First-principles data

Task: estimate the DD-PBE0 on HSE06 geometries result for Ti at the In position neighboring the O self-interstitial (Ti_In–O_i) in bixbyite In2O3 (#206) (charge +2, spin 1/2, on the In site with 6 O at a mean 2.19 Å, about C1 symmetry, nucleus: In with 6 O at 2.08 to 2.29 Å, 3.21 Å from the atom with the most spin).
Answer: ¹¹⁵In nuclear quadrupole coupling constant 177 MHz and atomic spin population (Voronoi partitioning) -0.001 electrons